Simulation summary

At the WC level, TiO<sub>2</sub> (space group P4<sub>2</sub>/nmc) (remark: doubtful: the cell is unstable against strain in DFT) shows an elastic constant C<sub>11</sub> of 302.1 GPa, an elastic constant C<sub>12</sub> of 330.2 GPa, an elastic constant C<sub>13</sub> of 71.46 GPa, an elastic constant C<sub>33</sub> of 207.3 GPa and an elastic constant C<sub>44</sub> of -158.4 GPa.
According to DFT (r2SCAN), LiLa<sub>2</sub>FeO<sub>6</sub> (space group R-3) (+1.2% (0001) biaxial strain) has an a-axis lattice constant of 5.516 angstrom, a c-axis length of 12.98 angstrom, a ρ of 6.357 g/cc, an average distance from each atom to its closest neighbor of 1.993 angstrom, a min. O–1NN distance of 1.853 angstrom and a longest O–X distance (X = first-shell neighbor) of 2.046 angstrom.
According to MS2, BAl7N8 (space group P3m1) has a conduction-band effective mass of 0.33 m0.
According to DFT (PBEsol), In2GaAlSb4 (space group P-4m2) (+2.4% biaxial strain in the (001) plane, other dimensions held) has a direction-averaged in-plane stress σ<sub>ip</sub> (positive for tension) of 2.202 GPa.
According to SevenNet-l3i5 (machine-learned potential), WMoO<sub>6</sub> (space group P2<sub>1</sub>) has a bulk modulus K of 53 GPa.
According to DFT (PBEsol), Hg<sub>3</sub>SeTe<sub>2</sub> (space group P-3m1) (remark: doubtful) has a density of states within about 0.2 eV of the Fermi energy of 0.496 states/eV per atom.
Measurements on Al2O3 (C2/m) find a band gap of 7.4 eV (θ). At the hybrid DFT (HSE06) level, θ-Al2O3 (space group C2/m) shows a computed band gap of 6.5 eV.
According to DFT (PBE), Cu<sub>2</sub>ScGaO<sub>4</sub> (space group P-3m1) (remark: doubtful) has an orientationally averaged effective hole mass (harmonic average) of 1.363 m0.
According to PET-MAD-S 1.6 (machine-learned potential), β-Ge<sub>3</sub>N<sub>4</sub> (space group P6<sub>3</sub>/m) has a volume per atom of 12 Å³ per atom.
According to hybrid DFT (HSE06), Bi<sub>2</sub>RuAlO<sub>6</sub> (space group R-3) has a computed band gap of 0.0 eV.
Measurements on KTa0.5Nb0.5O3 (alloy) find a band gap of 3.6 eV. According to DFT-LDA, K<sub>2</sub>TaNbO<sub>6</sub> (space group R3m) has a computed band gap of 2.2 eV.
According to MACE-MPA-0+D3(BJ) (machine-learned potential), YAl<sub>3</sub>O<sub>6</sub> (space group R3) has a lowest optical phonon frequency at Γ (imaginary shown as negative) of 162.0 cm⁻¹.